{"compound": "the gas-phase ligand exchange NiCp2 + Al(CH3)3 → Ni(CH3)Cp + Al(CH3)2Cp", "method": "PW6B95-D3(BJ)//ωB97X-D3(BJ)", "remark": "not checked against measurements", "enthalpy of reaction at 298 K [kJ/mol]": 106.6}